DFT results

Cmcm Pd3Te2(010) on Pm-3m LiTl(100) was studied in r2SCAN+rVV10, where its work of separation equals 2.08 J/m², its shortest distance across equals 2.51 Å and its contact potential equals 1.82 eV.